DFT results

- InGaZnO₄ in the amorphous state, In atom (bonded to 6 O; 2.68 Å from the defect) at interstitial H (charge -1; as a hydroxyl; nearest metals Ga at 2.5 Å, Ga at 2.7 Å, In at 2.7 Å, Zn at 2.7 Å and Ga at 2.8 Å): HSE06 on r2SCAN geometries (remark: such values missed their lab check, which had only other elements; a learned potential made the glass; it may ionize in a larger cell; metals trap two of the electrons, and in HSE06 such forms are almost never as stable as charge +1; includes a lasting rearrangement of the glass) quadrupole coupling constant C_Q of ¹¹⁵In 148 MHz
- (101)-oriented α-cristobalite SiO₂ with 4.9 single surface silanol groups per square nanometer, etch step (*CH2)SiF2(CH3) + HF(g) → *CH3 + SiF3(CH3)(g) (HF breaking the last Si-C back bond), supercell cross-section 1.63 nm²: r2SCAN+rVV10 Hirshfeld (stockholder) charge of the reacting silicon atom in the activated complex 0.52 e, Hirshfeld (stockholder) charge of the reacting fluorine atom in the activated complex -0.16 e, Hirshfeld (stockholder) charge of the reacting hydrogen atom in the activated complex 0.10 e, top of the slab's occupied states relative to vacuum at the end of the step, with any evolved gas removed -7.99 eV, lowest unoccupied eigenvalue of the reacted slab, referenced to the vacuum level, with no gas-phase products present -1.36 eV
- the (201) surface of antipolar orthorhombic (Pbca) HfO2, long axis a, with water at a chemical potential of -1.5 eV from a free molecule's energy at 0 K, lowest termination found: r2SCAN+rVV10 (remark: not checked against measurements) surface energy 1.99 J/m², water coverage 0 H2O per nm²
- pristine Mo(110) slab, band of the symmetric N-H stretch of NH2 bonded to two Mo (one mode per cell) at the reacting site after the step NH3 → NH2* + H* (NH3 dissociates at a bond to H), supercell cross-section 1.1 nm²: rev-vdW-DF2 (remark: the product may have lower forms) average length of the stretching bonds 1.026 Å
- clean (0001) surface of ruthenium, reaction Hf(OiPr)4 → C12H27HfO4* + H* (by C-H scission; Hf(OiPr)4 = tetraisopropoxohafnium), simulation cell cross-section 1.57 nm²: RPBE//r2SCAN+rVV10 (remark: r2SCAN+rVV10 missed its lab check on barriers) activation energy Ea referenced to the adsorbed state 0.54 eV, energy of the transition state with respect to the separated reactants 1.51 eV
- H/Si(100)-(2×1) at 1 ML coverage (one H on each dimerized Si), band of the symmetric Al-C stretch of CH3 bonded to Al (mixed with the rock of CH3 bonded to Al; one mode per cell) at the reacting site after the step Si-H* + AlMe3 → Si-AlMe2* + CH4, supercell cross-section 1.2 nm²: PBEsol (remark: the product may have lower forms) harmonic vibrational frequency 570 1/cm